{"compound": "diamond cubic Si", "space_group": "Fd-3m, #227", "system": "As_Si-v_Si associate", "method": "HSE06", "remark": "the host may rearrange around v_Si(-2)", "binding energy of the complex (isolated defects minus complex) for (As_Si–v_Si)¹⁻ from As_Si¹⁺ + v_Si²⁻ [eV]": 1.57}
{"compound": "In6MoO12", "space_group": "R-3, #148", "system": "Mn_In, in the growth limit that most favours this defect", "method": "r2SCAN with HSE06 band edges", "remark": "further charges may be stable", "defect formation energy E^f for a mid-gap Fermi level [eV]": -0.12}
{"compound": "BNi2", "space_group": "I4/mcm, #140", "system": "(110)-oriented surface, half a layer of Ni termination above Ni", "method": "r2SCAN", "workfunction [eV]": 4.52}
{"compound": "GaLaOS2", "space_group": "Pbcm, #57", "system": "Mg_La, in the growth limit that most favours this defect", "method": "r2SCAN with HSE06 band edges", "E_f(q = +1, EF = E_VBM) [eV]": 0.98, "E_f(q = -1, EF = E_VBM) [eV]": 2.60}